Simulation summary

[DFT (PBEsol)] α-Al2O3 (#167), Ru_Al defect, charge -1: smallest eigenvalue of the on-site force-constant matrix of Ru = 34.5 eV/Å², intermediate principal value of the onsite force-constant tensor Φ_ii of the ruthenium atom = 35.7 eV/Å², on-site force constant of Ru along the stiffest direction = 35.7 eV/Å²